amorphous Al2O3 surface bearing 7.2 OH groups per nm², reaction O-[C3H9Si]* + Hf(NMe2)4 → O-Hf(NMe2)3* + [C3H9Si]NMe2 (Hf(NMe2)4 = tetrakis(dimethylamido)hafnium) at a full inhibitor layer of (dimethylamino)trimethylsilane (bound by SiMe3(NMe2) + H* → SiC3H9* + C2H7N; 2.7 per nm²), less one molecule per cell,, A = 1.11 nm² per cell by rev-vdW-DF2//r2SCAN+rVV10 (remark: not checked against measurements; one patch of a glass that a learned potential made; the slab has a lower form) → transition-state energy (relative to the separated reactants) 0.44 eV, activation barrier (from the adsorbed state) 1.35 eV, reaction energy (from the separated reactants to the adsorbed products) -0.49 eV, reaction energy (from the separated reactants to the separated products) -0.40 eV
reaction Ru(EtCp)(dmpd)* → Ru(CH3C(CH)CHC(CH2)CH3)(EtCp)* + H* on Ru(0001) precovered with 10.1 H per nm², 1.59 nm² cell, dmpd: 2,4-dimethylpentadienyl by harmonic transition-state theory on r2SCAN+rVV10//rev-vdW-DF2 (remark: the same calculation in rev-vdW-DF2 missed its lab check on clean surfaces' barriers; the search may have missed a lower arrangement of the layer; any barrier to entering the layer is left out; may be too fast, as any rise to the separated fragments isn't counted) → log10 of the reaction probability per collision from the gas (300 °C, if the layer doesn't block it) 0.0
monoclinic HfO2 (P21/c), interstitial Ir, net spin 0 μB at charge +3 and 1 μB at charge +2 by HISS (remark: an unsure charge correction; this method missed its lab check) → transition level above valence band (+3/+2) 2.44 eV, transition level below conduction band (+3/+2) 4.13 eV
alpha-quartz silicon dioxide, Al–As defect pair (Al(Si)–As(Si)), charge -1, spin 1/2, about C1 symmetry, nucleus: O with 2 Si at 1.62 Å, 4.19 Å from the atom with the most spin by DFT-HSE06 (remark: this charge is never the stable one) → net p spin on the atom (in its PAW sphere) 0.011 electrons
layered hexagonal (held flat) Al0.67Sc0.33N with Hf on 12.5% of the cation sites and compensating vacancies on 4.17% of the cation sites, stress-free, one quasi-random Al24Sc16Hf6N48 cell by r2SCAN+rVV10 → effective coordination number of N 4.3, mean bond length of N 2.034 Å
the reaction CH3CH(CH3)NCCH3* → CH3CH(CH3)NCCH2* + H* on Al/Ni-terminated NiAl(110) by optB88-vdW//rev-vdW-DF2 (remark: not checked against measurements) → reaction energy (each species adsorbed separately) 0.41 eV
the reaction 3 IrSi(s) + SiH3Cl(g) → 3/4 Ir4Si5(s) + 1/4 SiCl4(g) + 3/2 H2(g) by r2SCAN+rVV10//rev-vdW-DF2 (remark: not checked against measurements) → electronic reaction energy -0.61 eV, reaction free energy with each gas at 1 bar (200 °C) -0.86 eV, reaction free energy with each gas at 1 bar (300 °C) -0.91 eV, reaction free energy with each gas at 1 bar (400 °C) -0.95 eV
reaction Ti(CH3)2Cp2* → Ti(CH3)Cp2* + CH3* on Si-terminated C54-TiSi2(111) by RPBE//rev-vdW-DF2 (remark: this method puts whole depositions too far uphill) → reaction energy (each species adsorbed separately) -0.53 eV
Σ25 (534)[11-2] symmetric tilt grain boundary in rock-salt TiN by DFT-r2SCAN (remark: not checked against measurements) → work of separation 3.37 J/m²
copper (Fm-3m, #225), free-standing (110) nanofilm (thickness 0.76 nm), 6-atomic-layer slab, ordered H adsorption on the top side at a coverage of 5.5 × 10¹⁴ atoms/cm² by PBEsol on rescaled r2SCAN geometries → density of states at the Fermi level (per atom of the conductor) 0.247 states/(eV atom)
interstitial O at the coincidence interface of B20 CoSi(001) with Ta-terminated WC-type TaN(0001), one impurity atom per 1.54 nm², near-coincidence match of 8:21 surface cells, in-plane rotation 0°, misfit accommodated by straining TaN -0.5% and -1.5% by DFT-PBEsol (remark: the same calculation in r2SCAN missed its lab check; an idealized interface, with no sites tried inside the TaN; the interface was relaxed in a higher electronic state; the conductor would break within itself first) → Rice-Wang change in the work of separation per solute atom (negative if embrittling) (solute on the TaN fracture surface) -2.90 eV
beta-trisilicon tetranitride (P63/m, #176), C-for-N substitution, 1 × 10²⁰ cm⁻³ uncharged defects at 2c N sites (on the C_3 axis), each with 1 unpaired electron, orientation-averaged by HSE06 (partly with r2SCAN force constants) + T-matrix and Boltzmann transport (remark: the same calculation in r2SCAN missed its lab check; leaves out scattering by the defect's spin or reorientation; this method makes the pure crystal's conductivity far too high) → lattice thermal conductivity at 200 K 302 W/(m K), lattice thermal conductivity at 400 K 123 W/(m K), lattice thermal conductivity at 600 K 75.7 W/(m K)
amorphous InGaZnO4 (a-InGaZnO4), O atom (bonded to 1 In, 1 Ga and 2 Zn; 2.61 Å from the defect) at an O vacancy holding one H (charge -1; as H on metal; the missing O was bonded to 1 In, 2 Ga and 1 Zn; nearest metals Ga at 2.0 Å, Zn at 2.0 Å, Ga at 2.2 Å, In at 2.4 Å and Zn at 3.3 Å) by DFT-r2SCAN (remark: not checked against measurements; a learned potential made the glass; it may ionize in a larger cell; metals trap two of the electrons, and in HSE06 such forms are almost never as stable as charge +1; without the cell's charged background, about 0.2 eV higher per unit of positive charge; with the core hole its sign may differ) → initial-state O 1s binding-energy shift (relative to its element's mean in the defect-free film) 0.23 eV, initial-state O 1s binding-energy shift (relative to the same atom without the defect) 0.28 eV
aqueous conversion of [Cd(HO2)3(H2O)2]⁻ (distorted trigonal bipyramidal, singlet, ligand bound by 3 O, protonated at O ×3) to [Cd(HO2)2(H2O2)(OH)(H2O)]⁻ (trigonal bipyramidal, singlet, ligand bound by 2 O and 1 OH, protonated at O ×3 and coordinated O), balanced by liquid water; ligand, in any protonation state: peroxide by PBE0-D3(BJ)/SMD//B3LYP-D4 with no outer waters (remark: not checked against measurements) → standard Gibbs energy change at 25 °C -3.6 kJ/mol
stack of bottom (110) BCC Mo, 7 monolayers of (0001) HCP Ti and top (110) BCC Mo, bottom-to-top order, commensurate at 15:14:15 surface unit cells, ≤0.9% strain, close-packed directions aligned by RPBE (remark: the same calculation in r2SCAN missed its lab check; an idealized interface) → work of adhesion (between the Ti and the upper Mo) 4.27 J/m²
gas-phase dissociative ionization e⁻ + InBr3(thf) → InBr2(thf) + Br⁺ + 2 e⁻, thf: tetrahydrofuran by ωB97M-V//ωB97X-D3(BJ) (remark: not checked against measurements) → thermochemical threshold energy at 0 K 15.10 eV